[GGA-PBE] PtNiAsI [P3m1, no. 156], at 6 GPa: volume per atom = 18.7 Å³ per atom
[GGA-PBEsol] CuBa2TeO6 [I4/mmm, no. 139], (110) biaxial strain, ε = +2%: unit-cell edge length a = 5.661 angstrom, cell parameter along the c axis = 8.487 angstrom, ρ = 6.865 g/cm3, mean NN distance = 2.127 angstrom, minimum first-shell coordination distance d_min of O = 1.929 angstrom, maximum first-shell O–neighbour separation r_max = 2.115 angstrom
[GGA-PBE] fcc Ir [Fm-3m]: density of states within about 0.2 eV of the Fermi energy = 0.963 states/eV per atom, average electron speed at the Fermi level = 7.574 10⁵ m/s, arithmetic mean of the Voigt and Reuss shear moduli = 224.6 GPa, VRH Young's modulus = 554.9 GPa, elastic constant C11 = 590.4 GPa, elastic constant C12 = 228.7 GPa; vs experiment: shear modulus = 208 GPa (293 K), Young's modulus = 520 GPa (291 K), C11 = 580 GPa (fcc, 298 K), C12 = 242 GPa (single crystal, 300 K)
[GGA-PBE] SiTa [I-4m2], on the lattice of SiGa: mean NN distance = 2.603 angstrom, average distance from the Ta site to its 6 nearest neighbors = 2.646 angstrom
[GGA-PBEsol] Mg6SeTe5 [Cmmm, no. 65], (001) biaxial strain, ε = +1.6%: energy relative to the unstrained structure = 4.144 meV atom⁻¹, average of the two in-plane principal stresses (tension taken as positive) = 1.613 GPa
[DFT-LDA] CuAu-I ordered InGaAs2 [P-4m2] (remark: without LO-TO splitting): maximum zone-center phonon frequency (no LO-TO splitting) = 245 cm-1
[GGA-PBEsol] Sr2RuNbO6 [I4/m], +1.6% biaxial strain in the (001) plane, other dimensions held: magnetic moment = 0.10 μB/atom
[r²SCAN] LaLuSc2O6 [P-3m1], -0.5% biaxial strain in the (0001) plane: reciprocal of the direction-averaged inverse hole effective mass = 1.968 mₑ, energy relative to the unstrained structure = 0.698 meV atom⁻¹, average of the two in-plane principal stresses (tension taken as positive) = -1.257 GPa
[GGA-PBE] Hf2CSi [R-3m, no. 166], (0001) biaxial strain, ε = -2%: strain perpendicular to the (0001) plane = 1.957 %
[r²SCAN] AlBiO3 [I4/mcm, no. 140]: formation enthalpy = -2.23 eV/atom
[DFT-LDA] ordered MoS0.5Se1.5 [P3m1, no. 156], +3% shear deformation between [1-100] and [11-20] (remark: doubtful): conduction-band effective mass = 0.54 mₑ
[GGA-PBE] ordered Ga0.5In0.5As0.5Sb0.5 [Pmm2, no. 25]: unit-cell edge length a = 4.361 angstrom, unit cell dimension b = 4.399 angstrom, cell parameter along the c axis = 6.227 angstrom, ρ = 5.300 g/cm3, mean NN distance = 2.627 angstrom, minimum first-shell coordination distance d_min of Ga = 2.569 angstrom
[LDA (VWN)] bcc elemental magnesium: density of states within about 0.2 eV of the Fermi energy = 0.434 states/eV per atom, average electron speed at the Fermi level = 11.50 10⁵ m/s
[MACE-MPA-0 (machine-learned potential)] FeNiAsBr [P3m1]: elastic constant C11 = 64.10 GPa, elastic constant C12 = 34.36 GPa, elastic constant C13 = 7.04 GPa, elastic constant C33 = 71.22 GPa, elastic constant C44 = -7.84 GPa
[GGA-PBE] GaAgAsCl [I2_12_12_1, no. 24]: Debye temperature (elastic) = 188.6 K
[GGA-PBE] ordered WS0.5Se1.5, ultrathin sheet (remark: doubtful): ionization potential = 4.97 eV
[GGA-PBEsol] CoFe [P-6m2], +2.25% shear strain between [0001] and [11-20] (remark: not the ground state): magnetic moment = 2.03 μB/atom; vs experiment: unstrained CoFe (ordered CsCl type, Pm-3m): saturation moment per atom = 2.5 μB (298 K, atomically ordered, approximate value)
[RPBE] Pb5Si6 [C2/c, no. 15], at 6 GPa: calculated band gap E_g = 0.00 eV
[GGA-PBEsol] cadmium monoxide [Fm-3m, no. 225], in the CaO lattice (remark: doubtful): density of states within about 0.2 eV of the Fermi energy = 0.053 states/eV per atom
[GGA-PBE] elemental antimony [Pm-3m, no. 221] (remark: doubtful): density of states within about 0.4 eV of the Fermi energy = 0.493 states/eV per atom
[DFT-LDA] ordered Ta0.5Nb0.5C [R-3m, no. 166], (0001) biaxial strain, ε = +1.5%: unit-cell edge length a = 3.165 angstrom, cell parameter along the c axis = 15.13 angstrom, ρ = 11.31 g/cm3, mean NN distance = 2.216 angstrom, minimum first-shell coordination distance d_min of C = 2.211 angstrom, maximum first-shell C–neighbour separation r_max = 2.229 angstrom
[GGA-PBE] BeLiAs [P6_3/mmc, no. 194]: conduction-band effective mass = 0.26 mₑ
[HSE] wurtzite cadmium monosulfide: calculated minimum vertical band gap = 2.141 eV; vs experiment: band gap = 2.45 eV (wurtzite, direct)
[GGA-PBE] cubic barium metatitanate, (001) biaxial strain, ε = +1.6%: calculated minimum vertical band gap = 1.812 eV; vs experiment: unstrained BaTiO3 (Pm-3m): band gap = 3.41 eV (thermal gap from high-temperature equilibrium conductivity (above 600 C), conductivity minimum vs PO2)
[PBE+D3] ordered CdS0.5Te0.5 [P3m1, no. 156] (remark: doubtful: it includes the strain energy of another functional's geometry): formation enthalpy = -0.51 eV/atom
[PW91] W2B [I4/mcm], -3% biaxial strain in the (001) plane, other dimensions held: density of states within about 0.2 eV of the Fermi energy = 0.524 states/eV per atom
[r²SCAN] CrZr4C2N3 [I4/mmm, no. 139], in the Zr4TiC2N3 lattice: mean NN distance = 2.206 angstrom, average distance from the Cr site to its 6 nearest neighbors = 2.268 angstrom
[GGA-PBE] β-trisilicon tetranitride, +1.5% shear deformation between [1-100] and [11-20]: reciprocal of the direction-averaged inverse hole effective mass = 1.035 mₑ, energy relative to the unstrained structure = 0.810 meV atom⁻¹, shearing stress = 1.660 GPa
[r²SCAN] PtTe [R-3m, no. 166], (0001) biaxial strain, ε = +1.5%: density of states within about 0.2 eV of the Fermi energy = 0.470 states/eV per atom, average electron speed at the Fermi level = 7.982 10⁵ m/s
[GGA-PBE] Y2MgGeS6 [P-6m2, no. 187], at 2 GPa: density of states within about 0.2 eV of the Fermi energy = 0.390 states/eV per atom
[GGA-PBEsol] ScRh [Pm-3m], on the lattice of YRh: density of states within about 0.2 eV of the Fermi energy = 0.510 states/eV per atom, arithmetic mean of the Voigt and Reuss shear moduli = 32.35 GPa, VRH Young's modulus = 82.97 GPa, elastic constant C11 = 114.2 GPa, elastic constant C12 = 38.27 GPa, elastic constant C44 = 29.05 GPa
[GGA-PBEsol] Mg6SSe5 [P3m1, no. 156]: volume per atom = 25.5 Å³ per atom